| crystal | case | theory | remark | transition level above valence band of Si (0/-1) [eV] |
|---|---|---|---|---|
| Si(001)/SiO2 system | Si dangling bond (backed by three Si, a centre of the Pb family) near the interface, at a depth of 1.0 Å in the Si from interface 1 | r2SCAN meta-GGA | one site in one model; the same calculation in HSE06 failed its lab check | 0.53 |